[RPBE on r²SCAN geometries] Ta4N3 (space group I4/mmm, #139), Nb-for-Ta substitution, rocksalt superstructure with ordered vacancies, minimum over the inequivalent sites (remark: not checked against measurements): solution energy of Nb relative to bulk Nb and bulk Ta = -0.25 eV
[PBEsol on r²SCAN geometries] NiAl (space group Pm-3m, #221), Nb-for-Ni substitution (remark: not checked against measurements): solution energy of Nb relative to bulk Nb and bulk Ni = 2.66 eV
[r2SCAN] Ti3SiC2 (space group P6_3/mmc, #194), Ge-for-Si substitution (remark: not checked against measurements): solution energy of Ge relative to bulk Ge and bulk Si = -0.12 eV
[r²SCAN+rVV10 on r²SCAN geometries] interstitial Ti in amorphous Si4O5N2, charge state q = +2, electron chemical potential at midgap, average over the cells' most stable sites (remark: not checked against measurements; a learned potential made the glass; charge or spin leaves the guest in some cells): solution energy with respect to elemental bulk Ti = 1.29 eV, E_sol (ref. free Ti atom) = -3.59 eV